Computed values

| Crystal | Symmetry | System | Functional | Remark | Result |
|---|---|---|---|---|---|
| IrAl | Pm-3m, No. 221 | self-supporting film (orientation (110), thickness 0.64 nm), 3 atomic layers, with 7.9 Cl atoms/nm² adsorbed in an ordered layer on the top face, 300 K, current along [001] | PBEsol + non-self-consistent spin-orbit coupling on rescaled r2SCAN geometries | not checked against measurements; the adsorbed atoms are so close that they probably repel and overlap | ballistic conductance per width G/W at -0.2 eV relative to the Fermi level 6.99 G₀/nm; ballistic conductance per width G/W at -0.1 eV relative to the Fermi level 7.39 G₀/nm; ballistic conductance per width G/W at +0.1 eV relative to the Fermi level 6.45 G₀/nm; ballistic conductance per width G/W at +0.2 eV relative to the Fermi level 6.16 G₀/nm |
| Cl substituting for Ni at the coincidence interface of NiAl(110) with Ta-terminated WC-type TaN(0001) | - | one solute atom per 1.51 nm², matched at 13:20 surface cells, rotated by 16.1°, TaN strained by 1.5% and -0.6% | DFT (PBEsol) | not checked against measurements; an idealized interface, with no sites tried inside the TaN | segregation energy at the most stable site, relative to a substitutional site in bulk NiAl (negative = favorable segregation) -1.42 eV |
| the aqueous cleavage of the Sn-O bond of Sn(CH3)(OH)2-OSn(OH)2CH3 (a cluster model of a tin-oxo resist) by two HF | - | 3 further explicit waters, etchant at 1 mol/L, its parts already together, a path on which the metal first binds the new group | ωB97M-V/SMD//B3LYP-D4 | this method missed its lab check; the metal has fewer neighbors than in many solids, so may react far more easily than its film; the metal may hold too few waters; ωB97M-V's barriers on metals are below measured ones; forms with a further bridge, which can be much lower, were left out | Δ‡G at 25 °C (greatest increase from the reactants or any preceding local minimum) 35.3 kJ/mol; log10 of the pseudo-first-order Eyring rate constant per bond in s⁻¹ at 25 °C and 1 mol/L preassociated etchant 6.6 |
| H⁺ fragment ion production via e⁻ + AsH2(SiH3) → AsH(SiH3) + H⁺ + 2e⁻ in the gas phase | - | - | PBE0-D3(BJ)//ωB97X-D3(BJ) | not checked against measurements | thermochemical threshold Eth(0 K) 16.65 eV |
| a-Al2O3 slab with 7.2 surface OH per nm² | - | reaction O-H* + Ru(EtCp)(dmpd) → O-Ru(dmpd)* + EtCpH (Ru(EtCp)(dmpd) = (2,4-dimethylpentadienyl)(ethylcyclopentadienyl)ruthenium), 1.11 nm² cell, gas at 10 Pa | transition-state theory on rev-vdW-DF2//r2SCAN+rVV10 | this method missed its lab check on sticking probabilities; crowded by its periodic images; one patch of a glass that a learned potential made; the slab has a lower form; with estimated vibrations | common logarithm of the forward reaction rate coefficient (per second, from the adsorbed state) at 250 °C -4.1 |
| polar orthorhombic (Pca21) HfO2 with Ce on 6.25% of the cation sites | - | (111) film at 0% biaxial strain, one quasi-random Hf30Ce2O64 cell | DFT (PBEsol) | not checked against measurements | mean static dielectric constant at fixed strain 23.6; film k value (static, out-of-plane, fixed strain) 23.7; direction-averaged optical permittivity 5.32; static dielectric constant for E ∥ a (long axis), clamped cell 21.0; ε22(0), electronic plus ionic, at fixed strain 26.0; εc at fixed strain (static, polar axis) 24.0 |
| pair of neutral Be and Cu atoms in vacuum | - | lowest electronic state found, head-on collision, by centre-of-mass energy | scalar-relativistic r2SCAN | not checked against measurements | minimum approach distance at an energy of 1000 eV 0.2945 Å; minimum approach distance at an energy of 3000 eV 0.1791 Å |
| monoclinic HfO2 | P21/c | Os on Hf's site, net spin 1 μB at charge -3 and 0 μB at charge -4, in a metastable form at charge -3 | DFT (r2SCAN) | one charge is never the lowest (negative U); such energies were too low in their lab check | photon energy of vertical emission on electron capture at charge -3, if radiative 0.26 eV; vertical photoionisation energy for electron release from charge state -4 1.98 eV |